Crystal  System  Method  Remark  E$_c$ − ε(−/2−) [eV]  ε(−/2−) − E$_v$ [eV]
interstitial O in non-crystalline Ga-Zn oxide of metal ratio Ga:Zn = 5:1  at a site where it rests at charge 0 as a peroxide ion, with O bonded to Ga at 1.90 Å, Ga at 2.23 Å, Zn at 2.36 Å, and O bonded to Ga at 1.96 Å, Ga at 2.08 Å  HSE06 hybrid DFT  a learned potential made the glass; not checked against measurements, and a related check on crystals missed; a single hole may be bound too weakly; one site in one model; a lower form exists  2.18  1.45